Calculated properties

r²SCAN gives PdInCl6 (space group P-1) (remark: doubtful: the average over energy may be far from the value at the Fermi level itself, and can even change the other way) an average DOS within approximately ±0.2 eV of the Fermi level of 0.618 states/eV per atom.

PBEsol gives orthorhombic Hf2Ti2In (space group #47) (+2% biaxial strain in the (001) plane) an average DOS within approximately ±0.2 eV of the Fermi level of 1.040 states/eV per atom and a mean in-plane stress σ∥ (positive = tensile) of 3.094 GPa.

HSE12s gives rhombohedral Zr5C4O (space group #166) an average DOS within approximately ±0.2 eV of the Fermi level of 0.249 states/eV per atom.

PBEsol gives B2 LuZn (space group #221) an average DOS within approximately ±0.2 eV of the Fermi level of 0.855 states/eV per atom and a mean Fermi velocity ⟨vF⟩ of 4.046 10⁵ m/s.

PBEsol predicts that tetragonal Co5Pt4 (space group #139) has an average DOS within approximately ±0.2 eV of the Fermi level of 1.095 states/eV per atom, a spin polarisation of the electronic states near the Fermi level of -50.71 % and a largest single-site spin moment (m_max) of 1.802 μB.

PBEsol predicts that monoclinic FePd4Ni4 (space group #12) (-2% biaxial strain in the (100) plane) has an average DOS within approximately ±0.2 eV of the Fermi level of 1.124 states/eV per atom, a spin polarisation of the electronic states near the Fermi level of -68.40 %, a largest single-site spin moment (m_max) of 3.077 μB, an energy difference ΔE with respect to the unstrained lattice of 11.88 meV atom⁻¹ and a mean in-plane stress σ∥ (positive = tensile) of -7.740 GPa.

PBEsol gives Au (+1.2% uniaxial strain along [110]) an average DOS within approximately ±0.2 eV of the Fermi level of 0.283 states/eV per atom and a mean Fermi velocity ⟨vF⟩ of 13.43 10⁵ m/s.

r²SCAN predicts that tetragonal PdNiAu6 (space group #139) (+2% biaxial strain in the (001) plane, other dimensions held) has an average DOS within approximately ±0.2 eV of the Fermi level of 0.443 states/eV per atom, an energy difference ΔE with respect to the unstrained lattice of 12.19 meV atom⁻¹ and a mean in-plane stress σ∥ (positive = tensile) of 5.694 GPa.

r²SCAN gives Au8In (space group I4/mmm) (-2.25% uniaxial strain along [110]) an average DOS within approximately ±0.2 eV of the Fermi level of 0.300 states/eV per atom, an energy difference ΔE with respect to the unstrained lattice of 0.736 meV atom⁻¹ and an applied uniaxial stress (σ > 0 for tension) of -0.553 GPa.

AM05 predicts that trigonal MgIr2Sn2 (space group #164) has an average DOS within approximately ±0.2 eV of the Fermi level of 0.400 states/eV per atom.

r²SCAN gives trigonal Ni2AgCu2In (space group #156) an average DOS within approximately ±0.2 eV of the Fermi level of 0.461 states/eV per atom.

rMS-RPBEl predicts that tetragonal Rh3Ir5 (space group #119) has an average DOS within approximately ±0.2 eV of the Fermi level of 0.995 states/eV per atom.

r2SCAN+D3(BJ) predicts that orthorhombic Sc3SiS2 (space group #71) (+1% biaxial strain in the (001) plane, other dimensions held) has an average DOS within approximately ±0.2 eV of the Fermi level of 0.292 states/eV per atom, an energy difference ΔE with respect to the unstrained lattice of 2.697 meV atom⁻¹ and a mean in-plane stress σ∥ (positive = tensile) of 2.285 GPa.

r²SCAN gives Pd7In (space group I4/mmm) (-4.5% uniaxial strain along [001]) an average DOS within approximately ±0.2 eV of the Fermi level of 1.195 states/eV per atom and an applied uniaxial stress (σ > 0 for tension) of -2.461 GPa.

HSE06 predicts that hexagonal ScSb (space group #194) (started as wurtzite) has an average DOS within approximately ±0.2 eV of the Fermi level of 0.070 states/eV per atom, an arithmetic mean of the Voigt and Reuss shear moduli of 12.69 GPa, a polycrystalline Young's modulus (Hill) of 35.28 GPa, a total energy with respect to the NaCl-type structure of 227.0 meV atom⁻¹ and a Voigt-Reuss-Hill Poisson ratio ν_VRH of 0.390.

r²SCAN gives orthorhombic Pb3YTe4 (space group #65) an average DOS within approximately ±0.2 eV of the Fermi level of 0.444 states/eV per atom.

WC gives tetragonal Pt5Pd2Zn (space group #139) an average DOS within approximately ±0.2 eV of the Fermi level of 1.005 states/eV per atom.

TPSS gives trigonal W2Mo2CrN5 (space group #156) (-1.5% uniaxial strain along [0001]) an average DOS within approximately ±0.2 eV of the Fermi level of 0.661 states/eV per atom.

mBEEF gives D022 NbAl3 (space group #139) an average DOS within approximately ±0.2 eV of the Fermi level of 0.133 states/eV per atom.

PBEsol predicts that bcc Y (at 2 GPa) has an average DOS within approximately ±0.2 eV of the Fermi level of 2.451 states/eV per atom, a mean Fermi velocity ⟨vF⟩ of 2.807 10⁵ m/s, an elastic tensor component C11 of 17.90 GPa, an elastic tensor component C12 of 60.49 GPa and an elastic tensor component C44 of 21.26 GPa.

rVV10 gives hexagonal MoTaS4 (space group #187) an average DOS within approximately ±0.2 eV of the Fermi level of 0.410 states/eV per atom.

LDA gives SnSi2 (space group P6422) (remark: doubtful) an average DOS within approximately ±0.2 eV of the Fermi level of 0.536 states/eV per atom.

optPBE-vdW predicts that trigonal Ag2Se (space group #164) has an average DOS within approximately ±0.2 eV of the Fermi level of 0.260 states/eV per atom, an elastic tensor component C11 of 90.09 GPa, an elastic tensor component C12 of 52.75 GPa, an elastic tensor component C13 of 45.18 GPa, an elastic tensor component C33 of 54.08 GPa and an elastic tensor component C44 of 8.93 GPa.

PBEsol gives monoclinic NbSn2Se6 (space group #12) (on the lattice of NbSn2S6) an average DOS within approximately ±0.2 eV of the Fermi level of 0.288 states/eV per atom.

r²SCAN predicts that orthorhombic Sc2AgZn (space group #51) (+1.5% biaxial strain in the (001) plane, other dimensions held) has an average DOS within approximately ±0.2 eV of the Fermi level of 0.735 states/eV per atom, an energy difference ΔE with respect to the unstrained lattice of 5.012 meV atom⁻¹ and a mean in-plane stress σ∥ (positive = tensile) of 2.789 GPa.

WC predicts that wurtzite MnS (at 3 GPa) (remark: not the ground state) has an average DOS within approximately ±0.2 eV of the Fermi level of 0.746 states/eV per atom, a mean Fermi velocity ⟨vF⟩ of 2.322 10⁵ m/s and a spin polarisation of the electronic states near the Fermi level of -38.90 %.

LDA gives A15 Ta3Au (-3% biaxial strain in the (111) plane) an average DOS within approximately ±0.2 eV of the Fermi level of 1.299 states/eV per atom.

PBEsol gives TiRhCu4 (space group F-43m) an average DOS within approximately ±0.2 eV of the Fermi level of 0.747 states/eV per atom.

r²SCAN gives monoclinic FeCo3Pt (space group #11) (-0.75% biaxial strain in the (001) plane) an average DOS within approximately ±0.2 eV of the Fermi level of 0.735 states/eV per atom, a spin polarisation of the electronic states near the Fermi level of -58.31 % and a largest single-site spin moment (m_max) of 2.956 μB.

HSE06 predicts that hexagonal Nb6FeBi2 (space group #189) (-3% biaxial strain in the (11-20) plane) has an average DOS within approximately ±0.2 eV of the Fermi level of 0.539 states/eV per atom.

r²SCAN gives orthorhombic Zr2NiPd (space group #26) an average DOS within approximately ±0.2 eV of the Fermi level of 0.816 states/eV per atom.

WC gives rhombohedral In2Sn5 (space group #166) (remark: doubtful) an average DOS within approximately ±0.2 eV of the Fermi level of 0.442 states/eV per atom.